First-principles data

* CdTe, F–vacancy complex (F_{Te}–V_{Cd}), charge -1, atom: Cd with 1 F at 2.21 Å and 3 Te at 2.82 to 2.88 Å, 2.2 Å from the defect: r²SCAN ΔSCF (remark: such values missed their lab check, which had only other elements) core-level Cd 3d binding-energy shift (relative to the perfect crystal) -0.16 eV, initial-state part of the Cd 3d shift (relative to the perfect crystal) -0.40 eV, final-state (screening) part of the Cd 3d shift (relative to the perfect crystal) 0.24 eV